1. melt-quenched amorphous InGaZnO4 (quench rate 3 K/ps), Ga atom (bonded to 5 O; 3.39 Å from the defect) at an O vacancy holding one H (charge +1; as H on metal; the missing O was bonded to 3 In; nearest metals In at 1.9 Å, In at 2.2 Å, In at 2.3 Å, Ga at 2.9 Å and Ga at 3.5 Å): r²SCAN (remark: not checked against measurements; a learned potential made the glass; without the cell's charged background, about 0.2 eV higher per unit of positive charge; with the core hole its sign may differ) Ga 1s binding energy shift without final-state effects, relative to the Ga average in the defect-free film -0.06 eV, Ga 1s binding energy shift in the initial-state approximation, relative to the same atom without the defect -0.01 eV
2. amorphous oxide with a metal composition of In:Ga:Zn = 3:1:1, Ga atom (bonded to 4 O; 2.92 Å from the defect) at interstitial H (charge -1; as a hydroxyl; nearest metals In at 2.7 Å, In at 2.8 Å, In at 2.9 Å, Ga at 2.9 Å and Zn at 3.1 Å): r²SCAN (remark: not checked against measurements; a learned potential made the glass; it may ionize in a larger cell; metals trap two of the electrons, and in HSE06 such forms are almost never as stable as charge +1; includes a lasting rearrangement of the glass; without the cell's charged background, about 0.2 eV higher per unit of positive charge; with the core hole its sign may differ) Ga 1s binding energy shift without final-state effects, relative to the Ga average in the defect-free film 0.07 eV, Ga 1s binding energy shift in the initial-state approximation, relative to the same atom without the defect 0.20 eV
3. non-crystalline Ga2O3, Ga atom (bonded to 5 O; to 4 O without the defect; 3.47 Å from the defect) at an O vacancy (charge +2; the missing O was bonded to 3 Ga; nearest metals Ga at 2.4 Å, Ga at 2.5 Å, Ga at 2.6 Å, Ga at 3.5 Å and Ga at 3.5 Å): r²SCAN (remark: not checked against measurements; a learned potential made the glass; includes a lasting rearrangement of the glass; without the cell's charged background, about 0.2 eV higher per unit of positive charge; with the core hole its sign may differ) Ga 1s binding energy shift without final-state effects, relative to the Ga average in the defect-free film 0.12 eV, Ga 1s binding energy shift in the initial-state approximation, relative to the same atom without the defect 0.21 eV